Calculated properties

Within PBE0-D3(BJ)/SMD//B3LYP-D4, the silicon nitride wet-etch step in which aqueous H3O⁺ breaks the Si-N bond of the model cluster Si(NH2)3-NH2 by acid hydrolysis (6 additional explicit H₂O, etchant at 1 mol L⁻¹, associative reaction path) (remark: this method missed its lab check) is found to have a Gibbs energy of the product complex relative to the separated reactants (25 °C) of -145.4 kJ/mol.
the cleavage of the Si–Si bond in the Si cluster model SiH2(SiH3)-SiH3 by aqueous OH⁻ (6 additional explicit H₂O, etchant at 1 mol L⁻¹, associative reaction path) was studied in LC-ωPBE-D3(BJ)/SMD//B3LYP-D4 (remark: this method missed its lab check), where its Gibbs energy of the product complex relative to the separated reactants (25 °C) equals -60.1 kJ/mol.
the cleavage of the Si–Si bond in the Si cluster model Si(SiH3)(OH)2-SiH3 by aqueous OH⁻ (1 extra explicit H2O, 1 M etchant, associative mechanism) was studied in r2SCAN-D4/SMD//B3LYP-D4 (remark: this method missed its lab check; with so few waters the separated reactants lie too high, so the etchant seems too reactive), where its Gibbs energy of the product complex relative to the separated reactants (25 °C) equals -137.2 kJ/mol.
Within r2SCAN-D4/SMD//B3LYP-D4, the aqueous cleavage of the Si-O bond of Si(OH)2F-OSi(OH)3 (a cluster model of SiO2) by HF (4 further explicit waters, etchant at 1 mol/L, associative path) (remark: this method missed its lab check) is found to have a Gibbs energy of the product complex relative to the separated reactants (25 °C) of 1.5 kJ/mol.
Within r2SCAN-D4/SMD//B3LYP-D4, aqueous-phase scission of the Si-N linkage of the cluster Si(NH2)(OH)2-NH2 (model for Si3N4) by HO2⁻, keeping the anion's O-O bond unbroken (3 additional explicit H₂O, etchant at 1 mol L⁻¹, associative reaction path) (remark: this method missed its lab check) is found to have a Gibbs energy of the product complex relative to the separated reactants (25 °C) of -43.4 kJ/mol.
the aqueous-phase scission of the Si-O linkage by HF with H3O⁺ in the Si(CH3)(OH)2-OH cluster representing a low-κ organosilicate dielectric (microsolvated by 3 additional H2O, c(preassociated etchant) = 1 mol/L, associative path) was studied in DLPNO-CCSD(T)/CBS//B3LYP-D4 plus ωB97M-V/SMD solvation (remark: this method missed its lab check), where its Gibbs energy of the product complex relative to the separated reactants (25 °C) equals -14.7 kJ/mol.
HF + H3PO4 attack on the Si-O bond of the borosilicate glass cluster Si(OH)3-OB(OH)2, aqueous phase (microsolvated by 3 additional H2O, c(preassociated etchant) = 1 mol/L, associative path) was studied in PBE0-D3(BJ)/SMD//B3LYP-D4 (remark: this method missed its lab check), where its Gibbs energy of the product complex relative to the separated reactants (25 °C) equals -9.0 kJ/mol.
the aqueous cleavage of the Si-B bond of SiF3-BH3⁻ (a cluster model of boron-doped silicon) by water (3 additional explicit water molecules, pure water, associative mechanism) was studied in ωB97M-V/C-PCM//B3LYP-D4 (remark: this method missed its lab check), where its Gibbs energy of the product complex relative to the separated reactants (25 °C) equals -27.0 kJ/mol.
the aqueous cleavage of the Si-Si bond of SiH3-SiH3 (a cluster model of silicon) by OH⁻ (1 further explicit water, etchant at 1 mol/L, associative path) was studied in PBE0-D3(BJ)/SMD//B3LYP-D4 (remark: this method missed its lab check; with so few waters the separated reactants lie too high, so the etchant seems too reactive), where its Gibbs energy of the product complex relative to the separated reactants (25 °C) equals -69.4 kJ/mol.
the wet-etch reaction in which liquid water breaks the Si-Si bond of silicon modeled as a Si(OH)3-SiF3 cluster (3 additional explicit water molecules, pure water, associative mechanism) was studied in PBE0-D3(BJ)/SMD//B3LYP-D4 (remark: this method missed its lab check), where its Gibbs energy of the product complex relative to the separated reactants (25 °C) equals -92.6 kJ/mol.